Computed values

gallium mononitride (space group P6₃mc), Ga-site Fe at an a-type TED, Burgers vector 1/3⟨11-20⟩, line along [0001], glide plane (1-100), core structure: 5/7 ring, one defect per 10.4 Å of line by HSE06 on r²SCAN geometries (remark: not checked against measurements) → most stable charge state (at the core, Fermi level 51% of the way up the gap) 1 e, most stable charge state (in the bulk, Fermi level 51% of the way up the gap) 0.00 e, transition level above the bulk valence band (+1/-1, at the core) 2.25 eV, transition level above the bulk valence band (0/-1, in the bulk) 2.73 eV
an extra Rb atom in organosilicate glass (SiCOH) with CH2 as a quarter of its bridges, Fermi level at mid-gap by DD-PBE0 on r²SCAN geometries (remark: not checked against measurements; the glass is a bond-switching model) → most stable charge state 1 e
excess Ru atom in non-crystalline Al₃O₃N, Fermi level at the middle of the band gap by PBEsol on r²SCAN geometries (remark: not checked against measurements; a learned potential made the glass) → most stable charge state 1 e
an extra Al atom in amorphous SiO2, Fermi level at mid-gap by r²SCAN+rVV10 on r²SCAN geometries (remark: not checked against measurements; a learned potential made the glass) → most stable charge state 1 e
carborundum (space group P6₃mc), B dopant on the Si sublattice at the C core of the 90° Shockley partial on the basal plane, 4H polytype, Burgers vector 1/3⟨1-100⟩, line along ⟨11-20⟩, glide plane (0001), core structure: glide set, with the double-period reconstruction, one defect per 12.3 Å of line by HSE06 on r²SCAN geometries (remark: not checked against measurements) → most stable charge state (at the core, Fermi level at mid-gap) -1 e, most stable charge state (in the bulk, Fermi level at mid-gap) -1 e, transition level above the bulk valence band (+1/0, at the core) 0.97 eV, transition level above the bulk valence band (0/-1, at the core) 1.26 eV, transition level above the bulk valence band (0/-1, in the bulk) 0.15 eV
excess Ge atom in non-crystalline Al₂O₃, Fermi level at the middle of the band gap by HSE06 on r²SCAN geometries (remark: not checked against measurements; a learned potential made the glass) → most stable charge state 2 e
a-SiO₂ of ordinary density, built by bond switching, containing one interstitial Li atom, Fermi level at the middle of the band gap by PBEsol on r²SCAN geometries (remark: not checked against measurements; the glass is a bond-switching model) → most stable charge state 1 e
Mg-atom interstitial in amorphous SiCN:H film material with hydrogen concentration of 39 at.%, Fermi level at the middle of the band gap by PBEsol on r²SCAN geometries (remark: not checked against measurements; the glass is a bond-switching model; no lower charge was tried) → most stable charge state 0.00 e
an extra K atom in hydrogenated amorphous silicon carbonitride (SiCN:H) with 21% H, Fermi level at mid-gap by r²SCAN+rVV10 on r²SCAN geometries (remark: not checked against measurements; the glass is a bond-switching model; the guest binds to a flaw of the glass in some cells) → most stable charge state 1 e
elemental silicon (space group Fd-3m), Mg on an interstitial site at the Frank sessile partial dislocation of interstitial type, Burgers vector 1/3⟨111⟩, line along ⟨110⟩, fault plane (111), core structure: 5/7 ring, with every atom fourfold, one defect per 15.4 Å of line by HSE06 on r²SCAN geometries (remark: not checked against measurements) → most stable charge state (at the core, Fermi level at mid-gap) 0.00 e, most stable charge state (in the bulk, Fermi level at mid-gap) 2 e, transition level above the bulk valence band (+2/0, at the core) 0.56 eV, transition level above the bulk valence band (+2/+1, in the bulk) 0.92 eV
one Ru interstitial in carbon-doped oxide (SiCOH) with one in four bridges being CH₂, Fermi level at the middle of the band gap by r²SCAN+rVV10 on r²SCAN geometries (remark: not checked against measurements; the glass is a bond-switching model) → most stable charge state 0.00 e
an extra La atom in amorphous TiO2, Fermi level at mid-gap by DD-PBE0 on r²SCAN geometries (remark: not checked against measurements; a learned potential made the glass) → most stable charge state 3 e
excess La atom in non-crystalline Si₂N₂O, Fermi level at the middle of the band gap by HSE06 on r²SCAN geometries (remark: not checked against measurements; a learned potential made the glass; the guest binds to a flaw of the glass in some cells) → most stable charge state 1 e
lead interstitial in methylated silica glass (SiCOH) with two methyls per three silicon atoms, Fermi level at the middle of the band gap by DD-PBE0 on r²SCAN geometries (remark: not checked against measurements; the glass is a bond-switching model; a higher charge may be more stable) → most stable charge state 1 e
an extra Rh atom in amorphous HfSiO4, Fermi level at mid-gap by HSE06 on r²SCAN geometries (remark: not checked against measurements; a learned potential made the glass) → most stable charge state 1 e
excess Y atom in non-crystalline Si₃N₄, Fermi level at the middle of the band gap by DD-PBE0 on r²SCAN geometries (remark: not checked against measurements; a learned potential made the glass; the guest binds to a flaw of the glass in some cells) → most stable charge state 1 e
a-SiOₓ, x = 1.75, with a single Al interstitial, Fermi level at the middle of the band gap by PBEsol on r²SCAN geometries (remark: not checked against measurements; the glass is a bond-switching model) → most stable charge state 1 e
excess Zn atom in non-crystalline LaAlO₃, Fermi level at the middle of the band gap by r²SCAN+rVV10 on r²SCAN geometries (remark: not checked against measurements; a learned potential made the glass) → most stable charge state 2 e
excess Tl atom in non-crystalline SiO₂, Fermi level at the middle of the band gap by r²SCAN+rVV10 on r²SCAN geometries (remark: not checked against measurements; a learned potential made the glass) → most stable charge state 1 e
germanium (space group Fd-3m), 30° Shockley partial dislocation with an Li interstitial, Burgers vector 1/6⟨112⟩, line along ⟨110⟩, glide plane (111), core structure: glide set, with its core atoms paired along the line, one defect per 16.1 Å of line by HSE06 on r²SCAN geometries (remark: not checked against measurements; an electronic state is unsure) → most stable charge state (at the core, Fermi level at mid-gap) 1 e, most stable charge state (in the bulk, Fermi level at mid-gap) 1 e
interstitial metal impurity, Na, in hydrogenated amorphous Si with 10 at.% H, Fermi level at the middle of the band gap by DD-PBE0 on r²SCAN geometries (remark: not checked against measurements; a learned potential made the glass) → most stable charge state 1 e
one Bi atom dissolved in the fluorosilicate dielectric (SiOF) with 7% F, Fermi level at the middle of the band gap by HSE06 on r²SCAN geometries (remark: not checked against measurements; the glass is a bond-switching model) → most stable charge state 1 e
Mo atom inserted into amorphous SiBCN containing 8% H, Fermi level at the middle of the band gap by DD-PBE0 on r²SCAN geometries (remark: not checked against measurements; the glass is a bond-switching model; no lower charge was tried; the guest binds to a flaw of the glass in some cells) → most stable charge state 0.00 e
excess Ru atom in non-crystalline ZrO₂, Fermi level at the middle of the band gap by DD-PBE0 on r²SCAN geometries (remark: not checked against measurements; a learned potential made the glass) → most stable charge state 2 e